Calculated properties

formula, symmetry, theory, remark, result
trigonal In5AlP3As3, P3m1, PBEsol, -, hole mass (harmonic mean over directions) 0.076 m_e; shear modulus (Hill average) 31.17 GPa; Young's modulus (Hill average) 80.36 GPa; elastic constant C11 111.6 GPa; elastic constant C12 43.05 GPa
orthorhombic ordered Ba2Sb0.25P0.75, Amm2, HSE06, -, highest zone-centre vibration of the computed cell 198.6 cm⁻¹
cubic MoPt2, Fd-3m, r²SCAN, doubtful: two programs disagree under PBEsol, Drude plasma energy (mean over directions) 1.515 eV
tetragonal Na2LiPO4, I-42m, PBEsol, -, bulk modulus 59 GPa